DFT results

## ordered Si<sub>0.5</sub>Ge<sub>0.5</sub> in P3m1, at 2 GPa
PBE0 results
calculated minimum vertical band gap: 2.273 eV